Calculated properties

DFT (r2SCAN) run on monoclinic BaPuF6 (barium plutonium fluoride) (C2, no. 5) finished: density = 7.04 g/cm³, cohesive energy = 5.36 eV/atom
r²SCAN+rVV10 run on rhombohedral Ag2INa3Te2 (R-3m, no. 166) finished: density = 4.98 g/cm³, cohesive energy = 2.83 eV/atom
r²SCAN+U run on monoclinic KCo2F6 (potassium cobalt fluoride) (Cm, no. 8) finished: density = 3.60 g/cm³, energy above competing phases = 43 meV/atom
r²SCAN+U run on monoclinic AcBi3Fe4O12 (actinium bismuth iron oxide) (Pm, no. 6) finished: density = 8.61 g/cm³, energy above competing phases = 29 meV/atom
DFT (r2SCAN) run on orthorhombic LuOsB4 (lutetium osmium boride) (Pbam, no. 55) finished: density = 11.44 g/cm³, energy above competing phases = 4 meV/atom, cohesive energy = 6.84 eV/atom, states at Fermi level = 0.14 per eV per atom
r²SCAN+U run on rhombohedral AgUF6 (silver uranium fluoride) (R-3, no. 148) finished: density = 5.40 g/cm³, energy above competing phases = 9 meV/atom
r²SCAN+U+rVV10 run on CoRuCl6 (R3) finished: density = 3.41 g/cm³, energy above competing phases = 6 meV/atom
DFT (r2SCAN) run on EuHfO3 (Pm-3m) finished: density = 9.03 g/cm³, energy above competing phases = 60 meV/atom, cohesive energy = 6.97 eV/atom
r²SCAN+U run on triclinic C2LiMnO6 (P-1, no. 2) finished: density = 3.25 g/cm³, energy above competing phases = -18 meV/atom
DFT (r2SCAN) run on hexagonal SrLa2Hg6 intermetallic (P6/mmm, no. 191) finished: density = 10.70 g/cm³, energy above competing phases = 4 meV/atom, cohesive energy = 1.95 eV/atom, states at Fermi level = 0.63 per eV per atom
DFT (r2SCAN) run on tetragonal Ca2CuF2O2 (I4/mmm, no. 139) finished: density = 4.09 g/cm³, energy above competing phases = 12 meV/atom, cohesive energy = 5.17 eV/atom
DFT (r2SCAN) run on 9R-barium germanate finished: density = 6.56 g/cm³, energy above competing phases = 92 meV/atom, cohesive energy = 5.30 eV/atom; vs experiment: BaGeO3 (hexagonal): density = 4.73 g/cm³
r²SCAN+D4 run on monoclinic AuTaCl7 (gold tantalum chloride) (C2, no. 5), spin polarisation off finished: density = 4.02 g/cm³
PBE+U run on Na3Ni4O8 (P1) finished: density = 4.37 g/cm³, states at Fermi level = 0.20 per eV per atom
DFT (r2SCAN) run on monoclinic lanthanum metaborate (LaB3O6) (C2, no. 5) finished: density = 3.37 g/cm³, energy above competing phases = 55 meV/atom, cohesive energy = 6.88 eV/atom; vs experiment: LaB3O6 (monoclinic, C2/c): density = 4.18 g/cm³ (single crystal)
r²SCAN+rVV10 run on tetragonal ordered Sr0.5Ca0.5S (P4/mmm, no. 123) finished: density = 3.17 g/cm³, energy above competing phases = 33 meV/atom, cohesive energy = 5.03 eV/atom
DFT (r2SCAN) run on hexagonal Be4N4Si (P6_3mc, no. 186) finished: density = 2.95 g/cm³, energy above competing phases = 116 meV/atom, cohesive energy = 5.52 eV/atom
DFT (r2SCAN) run on hexagonal AcO4P (P6_222, no. 180) finished: density = 5.07 g/cm³, energy above competing phases = 47 meV/atom, cohesive energy = 6.33 eV/atom
DFT-PBEsol run on hexagonal Y2FeCo3 intermetallic (P6_3/mmc, no. 194) finished: density = 7.64 g/cm³, states at Fermi level = 1.28 per eV per atom
r²SCAN+rVV10 run on monoclinic YBiTe3 (yttrium bismuth telluride) (P2_1/m, no. 11) finished: density = 6.44 g/cm³, energy above competing phases = 39 meV/atom, cohesive energy = 3.82 eV/atom; vs experiment: YBiTe3 (Bi2Te2S type, R-3m): density = 6.78 g/cm³ (directly measured density)
r²SCAN+rVV10 run on tetragonal AsTeY (P4/nmm, no. 129) finished: density = 6.46 g/cm³, energy above competing phases = 48 meV/atom, cohesive energy = 4.63 eV/atom, states at Fermi level = 0.32 per eV per atom
r²SCAN+U run on monoclinic manganese orthoborate (Mn3(BO3)2) (Cc, no. 9) finished: density = 3.83 g/cm³, energy above competing phases = 21 meV/atom; vs experiment: Mn3(BO3)2 (jimboite, Pnnm): density = 3.98 g/cm³ (measured specific gravity)
DFT (r2SCAN) run on rhombohedral Ce2Mn2Co15 intermetallic (R-3m, no. 166) finished: density = 8.58 g/cm³, cohesive energy = 4.56 eV/atom, states at Fermi level = 0.76 per eV per atom
DFT (r2SCAN) run on Zn3Sn3As2P4 (Cm) finished: density = 4.86 g/cm³, energy above competing phases = 58 meV/atom, cohesive energy = 3.00 eV/atom, states at Fermi level = 0.01 per eV per atom